Simulation summary

## O adatom on Ru(0001) already carrying 15.7 Si atoms/nm², slab area 1.02 × 10⁻¹⁴ cm² per cell
rev-vdW-DF2 results
remark: the layer is metastable
net Bader charge of the adsorbate: -1.59 e
work function change upon adsorption, ΔΦ: -0.03 eV
highest unscaled harmonic adsorbate frequency ω_max: 588 cm-1

## SiH4 on Mo(110) with 3.6 preadsorbed Br atoms per nm², slab area 1.12 × 10⁻¹⁴ cm² per cell
rev-vdW-DF2 results
remark: an adsorbed state may be short-lived; it may split as it lands
net Bader charge of the adsorbate: -0.64 e
work function change upon adsorption, ΔΦ: 0.00 eV
highest unscaled harmonic adsorbate frequency ω_max: 2143 cm-1

## Hf(OMe)4 adsorbed on dried amorphous SiO2, with strained, exposed Si and 1.4 free OH per nm², non-dissociative adsorption, θ = 0.69 nm⁻²
r2SCAN+rVV10 results
remark: one small patch, and a learned potential made the glass; the surface is metastable, as it has a lower form; at best metastable, as a reacted form is lower in r2SCAN+rVV10
net Bader charge of the adsorbate: -0.06 e
adsorption-induced change in vacuum level, ΔE_vac: -1.24 eV